First-principles data

TiMoRe2 (Fm-3m) | DFT-PBE | volume: 15.2 Å³/atom
α-Ge3N4, -2.4% biaxial strain in the (0001) plane, other dimensions held | DFT-r2SCAN | static dielectric constant: 9.2; vs observed: Ge3N4 (phase not stated): static permittivity 6.5 (film)
CdInGe (F-43m) | DFT-r2SCAN | formation energy: 0.15 eV/atom
GaSb, +1.5% uniaxial strain along [110], other dimensions held | DFT-PBE | energy relative to the unstrained cell: 1.572 meV/atom | uniaxial stress, positive in tension: 1.249 GPa
Nb2WMoS8 (Cm) | PBE+D3(BJ) | volume: 17.7 Å³/atom
orthorhombic CrO6W (Pmma) | MACE-MPA-0 (machine-learned potential) | volume: 15.3 Å³/atom
FePt3 (P4/mmm) | DFT-PBE | density of states within about 0.4 eV of the Fermi level: 0.949 states/eV per atom | largest spin moment on one atom: 3.246 μB; vs observed: FePt3 (Cu3Au type, Pm-3m): ordered moment 3.3 μB (for Fe, atomically ordered, neutron diffraction)
MoS6TaW, free-standing 2D crystal, +1.2% biaxial strain in its plane | DFT-PBEsol | lowest optical phonon at the zone centre (negative if imaginary): 90.46 cm⁻¹
orthorhombic BC2O (P2221) | PW91 | volume: 7.2 Å³/atom
triclinic AlGa2O6Sc (P1), +1.5% biaxial strain in the (100) plane | PET-OMAD-S+D3(BJ) (machine-learned potential) | energy relative to the unstrained cell: 3.217 meV/atom | mean in-plane stress, positive in tension: 3.143 GPa
rhombohedral CdGeMgO6Si (R3), +3% biaxial strain in the (0001) plane | DFT-PBEsol | calculated band gap: 2.56 eV
orthorhombic Ge2O8SiSn (Pmmm), -0.75% biaxial strain in the (001) plane | PBE0@PBE | calculated band gap: 4.11 eV
orthorhombic Al2Bi3In2P (Pmm2), -1.2% biaxial strain in the (010) plane | MACE-MPA-0 (machine-learned potential) | energy relative to the unstrained cell: 1.851 meV/atom | mean in-plane stress, positive in tension: -0.768 GPa
tetragonal BaCaCl2F2 (P4mm), +0.8% uniaxial strain along [001] | DFT (LDA) | lattice constant a: 4.026 Å | lattice constant c: 6.942 Å | density: 4.224 g/cm³ | mean distance to the nearest neighbour: 2.598 Å | shortest distance from F to its first shell of neighbours: 2.350 Å | longest distance from F to its first shell of neighbours: 3.015 Å
Ca2PbP2 (P-4m2) | MACE-MPA-0 (machine-learned potential) | volume: 26.9 Å³/atom
In3AlSb4 (P3m1) | RPBE | volume: 36.3 Å³/atom
tetragonal Au2In (I4/mmm) | MACE-MPA-0 (machine-learned potential) | shear modulus (Hill average): 16.01 GPa | Young's modulus (Hill average): 45.38 GPa | elastic constant C11: 92.92 GPa | elastic constant C12: 76.20 GPa | elastic constant C13: 85.60 GPa | elastic constant C33: 207.9 GPa
cubic CdGa4O8Zn (F-43m) | MACE-MPA-0 (machine-learned potential) (remark: without LO-TO splitting) | highest zone-center phonon frequency: 701 cm-1
tetragonal Ba3O9Ti2Zr (P4/mmm), -1% biaxial strain in the (001) plane | DFT-PBEsol | lattice constant a: 4.022 Å | lattice constant c: 12.18 Å | density: 6.262 g/cm³ | mean distance to the nearest neighbour: 2.156 Å | shortest distance from O to its first shell of neighbours: 1.958 Å | longest distance from O to its first shell of neighbours: 2.145 Å
tetragonal ordered ZnS0.5Te0.5 (P-4m2), -2% biaxial strain in the (001) plane | Stillinger-Weber (force field) | energy relative to the unstrained cell: 8.319 meV/atom | mean in-plane stress, positive in tension: -2.842 GPa
tetragonal Ag2PdSn (P4/nmm), on the lattice of Ag2NiSn | DFT-PBEsol | density of states within about 0.2 eV of the Fermi level: 0.344 states/eV per atom
FeB-type YNi (Pnma) | rSCAN | density of states within about 0.2 eV of the Fermi level: 0.700 states/eV per atom
rhombohedral ordered Si3.5Ge1.5C2 (R3m), at 0.5 GPa | rev-vdW-DF2 | change in volume: -0.554 %
monoclinic O2P2WZr (Cm) | DFT-PBE | lattice constant a: 17.06 Å | lattice constant b: 3.753 Å | lattice constant c: 7.374 Å | density: 5.396 g/cm³ | mean distance to the nearest neighbour: 2.082 Å | β of the conventional cell: 105.8 °
orthorhombic Cu4GeHgZr4 (Cmmm) | SevenNet-0 (machine-learned potential) (remark: without LO-TO splitting) | highest zone-center phonon frequency: 245 cm-1
SrCaTi2O6 (I-42m), -1% uniaxial strain along [110] | DFT-PBE | energy relative to the unstrained cell: 0.531 meV/atom | uniaxial stress, positive in tension: -1.917 GPa
hexagonal AuInNi (P63/mmc) | DFT-PBE | formation energy: 0.02 eV/atom
hexagonal Br3N3Ni2Sc2 (P-6m2) | DFT (LDA) | density of states within about 0.2 eV of the Fermi level: 0.752 states/eV per atom | spin polarisation near the Fermi level: 8.34 % | largest spin moment on one atom: 0.475 μB
ZrTiS4 (P21/m) | DFT-PBEsol | volume: 18.3 Å³/atom
bcc Rb | DFT-PBE | bulk modulus: 3 GPa; vs observed: bulk modulus 2.5 GPa (bcc)
trigonal ordered MgS0.5Se0.5 (P3m1) | PET-MAD-S 1.6 (machine-learned potential) (remark: without LO-TO splitting) | highest zone-center phonon frequency: 379 cm-1
cubic CaPt (P213) | DFT-r2SCAN | density: 8.946 g/cm³ | mean distance to the nearest neighbour: 2.930 Å | lattice constant a: 5.589 Å | mean distance from the Ca site to its 7 nearest neighbours: 2.986 Å